Computed values

rev-vdW-DF2 predicts that the band of the symmetric Ge-H stretch of GeH3 bonded to Ge (2 modes per cell) at the reacting site after the step Ge2H6(g) → GeH3* + GeH3* (at the two atoms of one dimer (bare Ge and bare Ge)) on otherwise H-covered Ge(001)-2×1 (2.6 nm² cell) (remark: the product may have lower forms) has a harmonic wavenumber (intensity-weighted mean) of 2036 cm-1.
PBEsol at r²SCAN's lattice gives interstitial H next to interstitial H in zinc-blende CdTe in F-43m (charge 0, D2d symmetry, local vibrational mode: the 3rd highest of 5, mainly a rattling of the whole H2 molecule) a harmonic wavenumber (64-site cell, one k-point) of 404 cm-1.
rev-vdW-DF2 predicts that the band of the bend of OH bonded to Si (mixed with the bend of OH bonded to Ge; the highest in wavenumber of 3 such; one mode per cell) at the reacting site before the step Ge-O-H* + Hf(NMe2)4 → Ge-O-Hf(NMe2)3* + HNMe2 (earlier: GeCl4 binds at O-H and loses Cl as HCl, then H2O replaces the grafted group's Cl with OH, releasing HCl (three times)) on (101) surface of α-cristobalite SiO₂ with 4.9 Q³ silanols/nm² (computational cell 1.6 nm² in area) (remark: such values missed their lab check in r2SCAN+rVV10) has a harmonic wavenumber of 1040 cm-1.
r2SCAN predicts that a Hᵢ-C_Si pair in 3C-silicon carbide in F4̄3m (3C polytype, charge 0, C3v symmetry, local vibrational mode: the 4th highest of 5, mostly of atoms other than the defect's H and C, in a phonon gap) (remark: its lab check passed, but had no case like this) has a harmonic wavenumber of 700 cm-1.
rev-vdW-DF2 predicts that the band of the skeletal bend at C bonded to two C and four Ru (mixed with the antisymmetric Ru-C stretch of C bonded to two C and four Ru; antisymmetric Ru-C stretch of CH bonded to two C and two Ru; one mode per cell) at the reacting site after the step RuCp2 → C10H9Ru* + H* (RuCp2 dissociates at a C-H bond of a ring) on bare ruthenium (0001) substrate (computational cell 1.0 nm² in area) (remark: such values missed their lab check in r2SCAN+rVV10; the product may have lower forms) has a harmonic wavenumber of 520 cm-1.
PBEsol at r²SCAN's lattice predicts that a V_O-N_O pair in C-type yttrium oxide (charge 0, C1 symmetry, local vibrational mode: the only one, mainly a stretch of Y-N) (remark: its lab check passed, but had no case like this; may lie within the host's longitudinal optical band) has a harmonic wavenumber of 622 cm-1.
PBEsol at r²SCAN's lattice predicts that a Hᵢ-C_O pair in hafnium oxide (HfO₂) in Pca2₁ (charge +3, at a 3-fold site of O, C1 symmetry, local vibrational mode: the 3rd highest of 5, a bend or wag of H across its bond to C) has a harmonic wavenumber of 1136 cm-1.
rev-vdW-DF2 predicts that the band of the O-H stretch of hydrogen-bonded OH bonded to Si (3 modes per cell) at the reacting site before the step O-H* + HfCl4 → O-HfCl3* + HCl on β-Si₃N₄(0001) (OH: 6.0 nm⁻², NH: 6.0 nm⁻²) (computational cell 1.5 nm² in area) (remark: such values missed their lab check in r2SCAN+rVV10) has a harmonic wavenumber (intensity-weighted mean) of 3443 cm-1.
HSE06 at r²SCAN's lattice predicts that a N_O-Al_In pair in bixbyite indium oxide (charge 0, C1 symmetry, local vibrational mode: the 2nd highest of 3, in a phonon gap) (remark: its lab check passed, but had no case like this) has a harmonic wavenumber of 274 cm-1.
r2SCAN gives a V_N-B_Ga pair in wurtzite gallium nitride (charge +3, Cs symmetry, local vibrational mode: the highest of 9) a harmonic wavenumber of 948 cm-1 and a harmonic wavenumber (¹⁰B in place of ¹¹B at the defect's B) of 980 cm-1.
rev-vdW-DF2 predicts that the band of the wag of AsH2 bonded to Ge (one mode per cell) at the reacting site after the step AsH3(g) → AsH2* + H* (at the two atoms of one dimer (bare Ge and bare Ge)) on clean Si(001)-2×1, with its top two layers of Ge (2.4 nm² cell) (remark: the product may have lower forms) has a harmonic wavenumber of 564 cm-1.
r2SCAN predicts that As on B's site next to interstitial H in cubic BAs in F-43m (charge -1, C3v symmetry, local vibrational mode: the 2nd highest of 2, a bend or wag of H across its bond to As, 2-fold degenerate) has a harmonic wavenumber of 978 cm-1 and a harmonic wavenumber (64-site cell, one k-point) of 975 cm-1.
PBEsol predicts that the band of the skeletal bend at N bonded to two C and two Ir (mixed with the antisymmetric Ir-N stretch of N bonded to two C and two Ir; skeletal bend at Ir bonded to 9 Ir and N; the lower in wavenumber of 2 such; one mode per cell) at the reacting site after the step SiMe3* → SiMe2* + Me* (earlier: SiMe3(NMe2) dissociates at its bond to NMe2) on bare iridium (111) substrate (computational cell 1.0 nm² in area) (remark: such values missed their lab check in r2SCAN+rVV10; the product may have lower forms) has a harmonic wavenumber of 423 cm-1.
RPBE at r²SCAN's lattice gives a Si_Zn-Li_Zn pair in wurtzite zinc oxide (charge +1, Cs symmetry, local vibrational mode: the 3rd highest of 8 found about its light atoms) (remark: its lab check passed, but had no case like this; further local modes may be missing) a harmonic wavenumber of 810 cm-1.
rev-vdW-DF2 predicts that the band of the symmetric C-H stretch of CH3 bonded to Al (2 modes per cell) at the reacting site after the step O-H* + AlMe3 → O-AlMe2* + CH4 on amorphous InGaZnO₄ surface model (OH coverage = 6.9 nm⁻²) (computational cell 1.2 nm² in area) (remark: such values missed their lab check in r2SCAN+rVV10; one small patch, and a learned potential made the glass; the product may have lower forms) has a harmonic wavenumber (intensity-weighted mean) of 2902 cm-1.
r²SCAN+rVV10 predicts that the band of the rock of CH3 bonded to In (the 3rd highest in wavenumber of 3 such; 2 modes per cell) at the reacting site after the step InMe3 → InMe2* + Me* on bare rhodium (111) substrate (computational cell 1.0 nm² in area) (remark: such values missed their lab check in r2SCAN+rVV10; the product may have lower forms) has a harmonic wavenumber (intensity-weighted mean) of 622 cm-1 and a harmonic wavenumber with D in place of H of 462 cm-1.